{"compound": "ScAlSn", "space_group": "Cmcm", "method": "DFT (r2SCAN)", "plasma frequency [eV]": 4.09, "rms Fermi velocity [×10⁵ m/s]": 6.09, "resistivity times mean free path [×10⁻¹⁶ Ω m²]": 18.8, "lowest plasma frequency [eV]": 3.79, "highest plasma frequency [eV]": 4.38, "resistivity times mean free path along best axis [×10⁻¹⁶ Ω m²]": 15.6}
{"compound": "orthorhombic Pd1 Pt1 Si1", "space_group": "Pnma", "method": "DFT (r2SCAN)", "plasma frequency [eV]": 3.39, "rms Fermi velocity [×10⁵ m/s]": 5.83, "resistivity times mean free path [×10⁻¹⁶ Ω m²]": 26.6, "lowest plasma frequency [eV]": 2.69, "highest plasma frequency [eV]": 3.71, "resistivity times mean free path along best axis [×10⁻¹⁶ Ω m²]": 21.3}
{"compound": "tetragonal Ca1 Fe1 Ge2 Mn1", "space_group": "I-4m2", "method": "DFT (r2SCAN)", "plasma frequency [eV]": 1.18, "rms Fermi velocity [×10⁵ m/s]": 1.96, "resistivity times mean free path [×10⁻¹⁶ Ω m²]": 75.0, "lowest plasma frequency [eV]": 0.38, "highest plasma frequency [eV]": 1.42, "resistivity times mean free path along best axis [×10⁻¹⁶ Ω m²]": 52.1}
{"compound": "orthorhombic Au7 Sb3", "space_group": "Immm", "method": "DFT (r2SCAN)", "plasma frequency [eV]": 6.15, "rms Fermi velocity [×10⁵ m/s]": 8.73, "resistivity times mean free path [×10⁻¹⁶ Ω m²]": 12.5, "lowest plasma frequency [eV]": 5.27, "highest plasma frequency [eV]": 6.87, "resistivity times mean free path along best axis [×10⁻¹⁶ Ω m²]": 10.9}
{"compound": "tetragonal In2 Ir3 Zn1", "space_group": "P4/mmm", "method": "DFT (r2SCAN)", "plasma frequency [eV]": 5.11, "rms Fermi velocity [×10⁵ m/s]": 8.87, "resistivity times mean free path [×10⁻¹⁶ Ω m²]": 17.7, "lowest plasma frequency [eV]": 4.27, "highest plasma frequency [eV]": 5.49, "resistivity times mean free path along best axis [×10⁻¹⁶ Ω m²]": 15.1}
{"compound": "orthorhombic Ge2 S1 Sc3", "space_group": "Immm", "method": "DFT (r2SCAN)", "plasma frequency [eV]": 3.64, "rms Fermi velocity [×10⁵ m/s]": 4.88, "resistivity times mean free path [×10⁻¹⁶ Ω m²]": 19.7, "lowest plasma frequency [eV]": 2.60, "highest plasma frequency [eV]": 4.60, "resistivity times mean free path along best axis [×10⁻¹⁶ Ω m²]": 13.1}
{"compound": "orthorhombic B7 Cr1 Y3", "space_group": "Cmcm", "method": "DFT (r2SCAN)", "plasma frequency [eV]": 1.95, "rms Fermi velocity [×10⁵ m/s]": 3.18, "resistivity times mean free path [×10⁻¹⁶ Ω m²]": 44.3, "lowest plasma frequency [eV]": 0.78, "highest plasma frequency [eV]": 3.04, "resistivity times mean free path along best axis [×10⁻¹⁶ Ω m²]": 19.4}
{"compound": "Sr8RhAu2", "space_group": "C2/m", "method": "DFT (r2SCAN)", "plasma frequency [eV]": 1.98, "rms Fermi velocity [×10⁵ m/s]": 3.13, "resistivity times mean free path [×10⁻¹⁶ Ω m²]": 43.0, "lowest plasma frequency [eV]": 1.83, "highest plasma frequency [eV]": 2.16, "resistivity times mean free path along best axis [×10⁻¹⁶ Ω m²]": 38.7}
{"compound": "hexagonal Ag1 Al1 Au1", "space_group": "P-6m2", "method": "DFT (r2SCAN)", "plasma frequency [eV]": 6.91, "rms Fermi velocity [×10⁵ m/s]": 10.1, "resistivity times mean free path [×10⁻¹⁶ Ω m²]": 11.8, "lowest plasma frequency [eV]": 5.68, "highest plasma frequency [eV]": 7.44, "resistivity times mean free path along best axis [×10⁻¹⁶ Ω m²]": 10.7}
{"compound": "rhombohedral Au4 Hf1 Sc3", "space_group": "R-3m", "method": "DFT (r2SCAN)", "plasma frequency [eV]": 4.63, "rms Fermi velocity [×10⁵ m/s]": 4.73, "resistivity times mean free path [×10⁻¹⁶ Ω m²]": 11.7, "lowest plasma frequency [eV]": 4.52, "highest plasma frequency [eV]": 4.68, "resistivity times mean free path along best axis [×10⁻¹⁶ Ω m²]": 11.6}
{"compound": "cementite-type trinickel carbide", "method": "DFT (r2SCAN)", "plasma frequency [eV]": 3.17, "rms Fermi velocity [×10⁵ m/s]": 2.49, "resistivity times mean free path [×10⁻¹⁶ Ω m²]": 13.0, "lowest plasma frequency [eV]": 2.63, "highest plasma frequency [eV]": 3.52, "resistivity times mean free path along best axis [×10⁻¹⁶ Ω m²]": 11.1}
{"compound": "orthorhombic Bi1 S2 Sc4", "space_group": "Cmcm", "method": "DFT (r2SCAN)", "plasma frequency [eV]": 2.10, "rms Fermi velocity [×10⁵ m/s]": 3.09, "resistivity times mean free path [×10⁻¹⁶ Ω m²]": 35.6, "lowest plasma frequency [eV]": 1.77, "highest plasma frequency [eV]": 2.42, "resistivity times mean free path along best axis [×10⁻¹⁶ Ω m²]": 27.3}
{"compound": "orthorhombic Fe1 Ga4 Ir1 Sc2", "space_group": "Amm2", "method": "DFT (r2SCAN)", "plasma frequency [eV]": 2.98, "rms Fermi velocity [×10⁵ m/s]": 3.26, "resistivity times mean free path [×10⁻¹⁶ Ω m²]": 19.8, "lowest plasma frequency [eV]": 1.73, "highest plasma frequency [eV]": 3.67, "resistivity times mean free path along best axis [×10⁻¹⁶ Ω m²]": 13.1}
{"compound": "hexagonal Be9 Sc1 Tc2", "space_group": "P6_3/mmc", "method": "DFT (r2SCAN)", "plasma frequency [eV]": 3.17, "rms Fermi velocity [×10⁵ m/s]": 4.22, "resistivity times mean free path [×10⁻¹⁶ Ω m²]": 21.8, "lowest plasma frequency [eV]": 3.13, "highest plasma frequency [eV]": 3.25, "resistivity times mean free path along best axis [×10⁻¹⁶ Ω m²]": 21.1}
{"compound": "hexagonal Cu2 Pd3 Y1", "space_group": "P6/mmm", "method": "DFT (r2SCAN)", "plasma frequency [eV]": 4.48, "rms Fermi velocity [×10⁵ m/s]": 5.24, "resistivity times mean free path [×10⁻¹⁶ Ω m²]": 13.8, "lowest plasma frequency [eV]": 3.99, "highest plasma frequency [eV]": 5.34, "resistivity times mean free path along best axis [×10⁻¹⁶ Ω m²]": 11.0}
{"compound": "Sc2Ga", "space_group": "P63/mmc", "method": "DFT (r2SCAN)", "plasma frequency [eV]": 2.82, "rms Fermi velocity [×10⁵ m/s]": 2.74, "resistivity times mean free path [×10⁻¹⁶ Ω m²]": 18.6, "lowest plasma frequency [eV]": 2.50, "highest plasma frequency [eV]": 3.37, "resistivity times mean free path along best axis [×10⁻¹⁶ Ω m²]": 13.6}
{"compound": "cubic Ga1 Ru1 V2", "space_group": "F-43m", "method": "DFT (r2SCAN)", "plasma frequency [eV]": 2.65, "rms Fermi velocity [×10⁵ m/s]": 3.39, "resistivity times mean free path [×10⁻¹⁶ Ω m²]": 24.6, "spin polarisation of current [%]": -9}
{"compound": "orthorhombic Ba1 Ca3 Rh1", "space_group": "Imm2", "method": "DFT (r2SCAN)", "plasma frequency [eV]": 1.89, "rms Fermi velocity [×10⁵ m/s]": 3.02, "resistivity times mean free path [×10⁻¹⁶ Ω m²]": 43.8, "lowest plasma frequency [eV]": 1.79, "highest plasma frequency [eV]": 2.04, "resistivity times mean free path along best axis [×10⁻¹⁶ Ω m²]": 40.9}
{"compound": "Ca6IrAu", "space_group": "P-31c", "method": "DFT (r2SCAN)", "plasma frequency [eV]": 2.10, "rms Fermi velocity [×10⁵ m/s]": 2.98, "resistivity times mean free path [×10⁻¹⁶ Ω m²]": 35.9, "lowest plasma frequency [eV]": 2.08, "highest plasma frequency [eV]": 2.14, "resistivity times mean free path along best axis [×10⁻¹⁶ Ω m²]": 32.3}
{"compound": "cubic Co4 Hf1 In1", "space_group": "F-43m", "method": "DFT (r2SCAN)", "plasma frequency [eV]": 3.26, "rms Fermi velocity [×10⁵ m/s]": 1.96, "resistivity times mean free path [×10⁻¹⁶ Ω m²]": 9.75, "spin polarisation of current [%]": -2}
{"compound": "orthorhombic Gd2 Mg3 Ni2", "space_group": "Cmmm", "method": "DFT (r2SCAN)", "plasma frequency [eV]": 3.47, "rms Fermi velocity [×10⁵ m/s]": 4.18, "resistivity times mean free path [×10⁻¹⁶ Ω m²]": 18.7, "lowest plasma frequency [eV]": 2.66, "highest plasma frequency [eV]": 3.87, "resistivity times mean free path along best axis [×10⁻¹⁶ Ω m²]": 15.5}
{"compound": "ZnIn2Ga3", "space_group": "Cm", "method": "DFT (r2SCAN)", "plasma frequency [eV]": 8.24, "rms Fermi velocity [×10⁵ m/s]": 13.0, "resistivity times mean free path [×10⁻¹⁶ Ω m²]": 9.76, "lowest plasma frequency [eV]": 6.72, "highest plasma frequency [eV]": 9.44, "resistivity times mean free path along best axis [×10⁻¹⁶ Ω m²]": 7.84}
{"compound": "HfWB2", "space_group": "Amm2", "method": "DFT (r2SCAN)", "plasma frequency [eV]": 3.34, "rms Fermi velocity [×10⁵ m/s]": 5.78, "resistivity times mean free path [×10⁻¹⁶ Ω m²]": 27.3, "lowest plasma frequency [eV]": 2.79, "highest plasma frequency [eV]": 3.72, "resistivity times mean free path along best axis [×10⁻¹⁶ Ω m²]": 22.0}
{"compound": "orthorhombic Mo2 Nb3 W3", "space_group": "Immm", "method": "DFT (r2SCAN)", "plasma frequency [eV]": 7.06, "rms Fermi velocity [×10⁵ m/s]": 8.18, "resistivity times mean free path [×10⁻¹⁶ Ω m²]": 8.68, "lowest plasma frequency [eV]": 6.25, "highest plasma frequency [eV]": 7.47, "resistivity times mean free path along best axis [×10⁻¹⁶ Ω m²]": 7.95}
{"compound": "orthorhombic Ge5 Sn1 Te7", "space_group": "Cmc2_1", "method": "r2SCAN+rVV10", "plasma frequency [eV]": 2.46, "rms Fermi velocity [×10⁵ m/s]": 3.47, "resistivity times mean free path [×10⁻¹⁶ Ω m²]": 30.9, "lowest plasma frequency [eV]": 1.40, "highest plasma frequency [eV]": 3.20, "resistivity times mean free path along best axis [×10⁻¹⁶ Ω m²]": 19.6}
{"compound": "tetragonal Mo14 Nb1 W1", "space_group": "P4/mmm", "method": "DFT (r2SCAN)", "plasma frequency [eV]": 6.81, "rms Fermi velocity [×10⁵ m/s]": 7.39, "resistivity times mean free path [×10⁻¹⁶ Ω m²]": 8.69, "lowest plasma frequency [eV]": 6.79, "highest plasma frequency [eV]": 6.83, "resistivity times mean free path along best axis [×10⁻¹⁶ Ω m²]": 8.67}
{"compound": "cubic Au1 La2 Zn1", "space_group": "Fm-3m", "method": "DFT (r2SCAN)", "plasma frequency [eV]": 4.77, "rms Fermi velocity [×10⁵ m/s]": 5.89, "resistivity times mean free path [×10⁻¹⁶ Ω m²]": 13.8}
{"compound": "monoclinic Pd3 Ti1 Zn1", "space_group": "C2/c", "method": "DFT (r2SCAN)", "plasma frequency [eV]": 3.22, "rms Fermi velocity [×10⁵ m/s]": 3.61, "resistivity times mean free path [×10⁻¹⁶ Ω m²]": 18.5, "lowest plasma frequency [eV]": 2.50, "highest plasma frequency [eV]": 3.91, "resistivity times mean free path along best axis [×10⁻¹⁶ Ω m²]": 13.2}
{"compound": "orthorhombic Ca2 Pd1 Zn5", "space_group": "Cmcm", "method": "DFT (r2SCAN)", "plasma frequency [eV]": 4.17, "rms Fermi velocity [×10⁵ m/s]": 5.52, "resistivity times mean free path [×10⁻¹⁶ Ω m²]": 16.9, "lowest plasma frequency [eV]": 3.81, "highest plasma frequency [eV]": 4.42, "resistivity times mean free path along best axis [×10⁻¹⁶ Ω m²]": 15.0}
{"compound": "tetragonal Cu1 Sb2 Yb1", "space_group": "P4/nmm", "method": "DFT (r2SCAN)", "plasma frequency [eV]": 3.94, "rms Fermi velocity [×10⁵ m/s]": 4.86, "resistivity times mean free path [×10⁻¹⁶ Ω m²]": 16.6, "lowest plasma frequency [eV]": 2.55, "highest plasma frequency [eV]": 4.48, "resistivity times mean free path along best axis [×10⁻¹⁶ Ω m²]": 13.3}
{"compound": "orthorhombic Ac1 F6 Rb2", "space_group": "Immm", "method": "DFT (r2SCAN)", "plasma frequency [eV]": 0.39, "rms Fermi velocity [×10⁵ m/s]": 0.36, "resistivity times mean free path [×10⁻¹⁶ Ω m²]": 127, "lowest plasma frequency [eV]": 0.30, "highest plasma frequency [eV]": 0.47, "resistivity times mean free path along best axis [×10⁻¹⁶ Ω m²]": 88.9}
{"compound": "orthorhombic Bi2 O8 W1 Y1", "space_group": "Cmmm", "method": "DFT (r2SCAN)", "plasma frequency [eV]": 1.67, "rms Fermi velocity [×10⁵ m/s]": 2.33, "resistivity times mean free path [×10⁻¹⁶ Ω m²]": 43.3, "lowest plasma frequency [eV]": 1.46, "highest plasma frequency [eV]": 1.94, "resistivity times mean free path along best axis [×10⁻¹⁶ Ω m²]": 34.9}